DFT results

r2SCAN+rVV10 predicts that the ligand transfer F* + SiBr4 → Br* + SiFBr3, which hands Br to a top Al atom (originally bonded to 4 F and 2 O) on non-crystalline AlOF (1.39 nm^2 surface supercell) (remark: one site of one small amorphous model; the starting site has a lower form) has a ZPE(TS) − ZPE(adsorbed state) of -0.02 eV, a ΔZPE of the transition state relative to the separated reactants of 0.00 eV, a zero-point energy contribution to the adsorption energy prior to reaction of 0.01 eV and a zero-point vibrational energy correction to the overall reaction energy, separated reactants to separated products of 0.00 eV.
r2SCAN+rVV10 predicts that the ligand transfer F* + SiCl(CH3)3 → Cl* + SiF(CH3)3, which hands Cl to a top Si atom (originally bonded to 3 N and 1 F) on β-Si$_3$N$_4$(0001) with F and NH coverages of 6.0 and 6.0 nm⁻², respectively (1.50 nm^2 surface supercell) has a ZPE(TS) − ZPE(adsorbed state) of 0.01 eV, a ΔZPE of the transition state relative to the separated reactants of 0.04 eV, a zero-point energy contribution to the adsorption energy prior to reaction of 0.03 eV and a zero-point vibrational energy correction to the overall reaction energy, separated reactants to separated products of -0.01 eV.
r2SCAN+rVV10 predicts that the reaction H* + H* → H2(g) (recombinative desorption) at two neighbouring top atoms (Al-H and Al-H) on H-covered AlN(0001) (H on three top atoms in four, 1.00 nm² cell) has a ZPE correction to the activation barrier of -0.04 eV and a zero-point energy correction to ΔE, products separated of -0.15 eV.
r2SCAN+rVV10 gives the ligand transfer Cl* + Hhfac → hfac* + HCl, which hands hfac to a top La atom (originally bonded to 8 Cl) on (10$\bar{1}$0) LaCl$_3$ surface (1.96 nm^2 surface supercell) a ZPE(TS) − ZPE(adsorbed state) of -0.11 eV, a ΔZPE of the transition state relative to the separated reactants of -0.09 eV, a zero-point energy contribution to the adsorption energy prior to reaction of 0.03 eV and a zero-point vibrational energy correction to the overall reaction energy, separated reactants to separated products of -0.13 eV.
r2SCAN+rVV10 gives the reaction O-H* + Sn(NMe2)4 → O-Sn(NMe2)3* + HNMe2 (first ligand exchange) on hydroxylated anatase TiO2(001), with 4.7 terminal OH per nm² (1.28 nm² cell) (remark: the saddle covers only a later part of the step) a ZPE correction to E$_a$ (initial state of the path as reference) of -0.08 eV and a ZPE(TS) − ZPE(separated reactants) of 0.00 eV.
r2SCAN+rVV10 gives the reaction SiH2Cl2 → SiH2Cl* + Cl* (dissociative adsorption) on bare p(2×2) reconstruction of Ge(100), dimers buckled (periodic surface cell, 1.28 nm²) a change in activation energy on including ZPE, with the adsorbed state as the initial state of 0.00 eV, a ZPE(TS) − ZPE(separated reactants) of 0.01 eV, a ZPE contribution to the adsorption energy of the precursor state before reaction of 0.01 eV and a ΔE$_{ZPE}$ of the product state, referenced to the separated reactants of 0.01 eV.
r2SCAN+rVV10 predicts that the reaction F* + SiMe3* → SiMe3F (ligand's removal by a reducing agent's fragment; following SiMe3F → SiMe3* + F*; the grafted Si is bonded to three Cu of the surface) on bare Cu(111) (0.88 nm² cell) has a zero-point energy correction to the activation energy of -0.02 eV and a zero-point correction to ΔE$_{rxn}$, to the separated products of 0.02 eV.
r2SCAN+rVV10 gives the reaction O-SbI2* + H2O → O-SbI(OH)* + HI (co-reactant's ligand exchange; following O-H* + SbI3 → O-SbI2* + HI; the grafted Sb is bonded to one O of the surface) on α-cristobalite SiO2(101) with 4.9 single silanols per nm² (1.63 nm² cell) a change in activation energy on including ZPE, with the adsorbed state as the initial state of -0.16 eV, a ZPE(TS) − ZPE(separated reactants) of -0.05 eV, a ZPE contribution to the adsorption energy of the precursor state before reaction of 0.11 eV and a zero-point vibrational energy (ZPVE) correction to the reaction energy between separated reactants and separated products of -0.05 eV.
r2SCAN+rVV10 gives the reaction H* + H* → H2(g) (recombinative desorption) at two bonded surface atoms (Ga-H and Sb-H) on otherwise clean GaAs(110) surface (periodic surface cell, 1.35 nm²) a zero-point energy correction to the activation energy of -0.06 eV and a zero-point correction to ΔE$_{rxn}$, to the separated products of -0.09 eV.
r2SCAN+rVV10 gives the reaction WF6 → WF5* + F* (dissociative adsorption) on uncovered TiN(100) surface (periodic surface cell, 1.16 nm²) (remark: its electronic state is in doubt) a change in activation energy on including ZPE, with the adsorbed state as the initial state of -0.02 eV, a ZPE(TS) − ZPE(separated reactants) of 0.00 eV and a ZPE contribution to the adsorption energy of the precursor state before reaction of 0.02 eV.
r2SCAN+rVV10 predicts that the etch step *Ga + *AsH + HF(g) + NH3(g) → *Ga-F + *AsH-H + NH3(g) (HF splitting its H-F bond over Ga and AsH, with NH3 as the proton's relay) on GaAs(100) 2×2 reconstruction with one H per surface As dimer (1.28 nm^2 surface supercell) (remark: the saddle covers only a later part of the step) has a ZPE(TS) − ZPE(adsorbed state) of -0.10 eV and a ΔZPE of the transition state relative to the separated reactants of 0.05 eV.
r2SCAN+rVV10 gives the reaction O-H* + Sn(OMe)4 → O-Sn(OMe)3* + MeOH (first ligand exchange) on hydroxylated rutile SnO$_2$(110) with 4.7 terminal OH and 4.7 bridging OH per nm² (periodic surface cell, 1.29 nm²) (remark: other bonds change too; sensitive to the slab's thickness) a change in activation energy on including ZPE, with the adsorbed state as the initial state of 0.02 eV, a ZPE(TS) − ZPE(separated reactants) of 0.05 eV, a ZPE contribution to the adsorption energy of the precursor state before reaction of 0.03 eV and a zero-point vibrational energy (ZPVE) correction to the reaction energy between separated reactants and separated products of -0.01 eV.
r2SCAN+rVV10 gives the reaction O-Zr(C5H5)(NMe2)2* + H2O → O-Zr(C5H5)(NMe2)(OH)* + HNMe2 (co-reactant's ligand exchange; following O-H* + ZrCp(NMe2)3 → O-Zr(C5H5)(NMe2)2* + HNMe2; the grafted Zr is bonded to one O and one OH of the surface) on hydroxylated hexagonal La2O3(0001), with 10.0 OH per nm² (1.20 nm² cell) a change in activation energy on including ZPE, with the adsorbed state as the initial state of -0.12 eV, a ZPE(TS) − ZPE(separated reactants) of -0.01 eV, a ZPE contribution to the adsorption energy of the precursor state before reaction of 0.11 eV and a zero-point vibrational energy (ZPVE) correction to the reaction energy between separated reactants and separated products of 0.08 eV.